bare Cu(111) surface, ordered monolayer of the phosphonic acid C18H39O3P (R-PO(OH)2 → RPO3* + H2, R = octadecyl) | r²SCAN+rVV10 on rev-vdW-DF2 geometries (remark: not checked against measurements; a small difference, which magnifies errors) | differential reaction energy per molecule from 3.64 to 4.55 molecules/nm² (negative = favorable): -4.0 eV
clean Mo(110) surface, inhibitor layer of pyridine (bound by pyridine → C5H4N* + ½ H2), 1.54 nm² surface unit cell | optB88-vdW//r²SCAN+rVV10 (remark: r2SCAN+rVV10 missed its lab check on layers' densities and losses) | ΔE_rxn per added molecule, 3.9 → 4.6 nm⁻²: -0.96 eV | ΔE_rxn per added molecule, 4.6 → 5.2 nm⁻²: 0.04 eV